According to r²SCAN, CaAgVO₄ [Pnma, #62] has a modulus of rigidity of 33 GPa and a modulus of elasticity of 84 GPa.
At the r²SCAN+rVV10 level, Ti₂NbBi [P4₂/mmc, #131] shows a modulus of rigidity of 34 GPa and a modulus of elasticity of 93 GPa.
At the r²SCAN level, Ca2SiO4 [P-3m1] shows a modulus of rigidity of 48 GPa and a modulus of elasticity of 122 GPa. Experimentally, Ca2SiO4 (phase not stated) has a Young's modulus of 140 GPa.
According to r²SCAN+rVV10, HP-Bi₂O₃ [P31c, #159] has a modulus of rigidity of 38 GPa and a modulus of elasticity of 91 GPa. Measurements on Bi2O3 (β (tetragonal)) find a Young's modulus of 90 GPa (490 nm film on fused quartz, (021) oriented, nanoindentation).
At the r²SCAN level, MgSc₂O₄ [Fd3̄m, #227] shows a modulus of rigidity of 81 GPa and a modulus of elasticity of 207 GPa.
At the r²SCAN level, Hf₂ZrC₃ [P3̄m1, #164] shows a modulus of rigidity of 187 GPa and a modulus of elasticity of 445 GPa.
According to r²SCAN, BaCuSb [P6₃/mmc, #194] has a modulus of rigidity of 33 GPa and a modulus of elasticity of 80 GPa.
According to GGA-PBEsol, TaVC2 [R-3m] has a modulus of rigidity of 232 GPa and a modulus of elasticity of 563 GPa.
According to r²SCAN, HoVO₄ [I4₁/a, #88] has a modulus of rigidity of 67 GPa and a modulus of elasticity of 177 GPa.
According to r²SCAN, Sc₂SiAs [Cmcm, #63] has a modulus of rigidity of 62 GPa and a modulus of elasticity of 153 GPa.
According to r²SCAN+U, BiMnGaO₅ [Pbam, #55] has a modulus of rigidity of 81 GPa and a modulus of elasticity of 210 GPa.
According to r²SCAN, ScAsTe [Pnma, #62] has a modulus of rigidity of 47 GPa and a modulus of elasticity of 117 GPa.
At the r²SCAN level, PuPtP [P6₃/mmc, #194] shows a modulus of rigidity of 53 GPa and a modulus of elasticity of 140 GPa.
According to r²SCAN, YMgO [Cmce, #64] has a modulus of rigidity of 22 GPa and a modulus of elasticity of 59 GPa.
According to r²SCAN+D4, laitakarite (Bi4Se3) [R-3m] has a modulus of rigidity of 19 GPa and a modulus of elasticity of 47 GPa.
According to r²SCAN+rVV10, SrPt₂As₂ [P2₁/c, #14] has a modulus of rigidity of 35 GPa and a modulus of elasticity of 94 GPa.